compound	case	theory	remark	phononic thermal conductivity kph at 200 K [W/m-K]	phononic thermal conductivity kph at 400 K [W/m-K]	phononic thermal conductivity kph at 600 K [W/m-K]
4H-SiC	interstitial phosphorus atom (Pᵢ), 4H host, orientation-averaged, 1×10²⁰ defects per cm³ in charge state +1, scattering by free electrons and holes omitted	PBEsol (partly with r²SCAN force constants) + T-matrix and Boltzmann transport	the same calculation in r2SCAN missed its lab check on dopants that give free carriers; the defect's scattering is probably a little low; from a small supercell, whose images affect the defect strongly	234	109	76.9